Formula & System & Functional & Remark & Arrhenius activation energy of the reaction from the adsorbed state at 250 °C [eV] & log10 of the forward rate constant from the adsorbed state (s⁻¹) at 250 °C & log10 of the reverse rate constant in s⁻¹ at 250 °C & log10 of the reaction probability at 250 °C \\
\hline
pristine amorphous Al$_2$O$_3$ & reaction [C6H5N]H* + Ru(EtCp)2 → [C6H5N]Ru(EtCp)* + EtCpH (Ru(EtCp)2 = bis(ethylcyclopentadienyl)ruthenium) at a full inhibitor layer of aniline (bound by aniline → C6H6N* + H*; 2.7 per nm²), 10 Pa gas pressure, 1.11 nm² cell & transition-state theory on optB88-vdW//r2SCAN+rVV10 & not checked against measurements; an unconfirmed saddle; one patch of a glass that a learned potential made; with estimated vibrations & 3.70 & -22.0 & -0.2 & -25.4 \\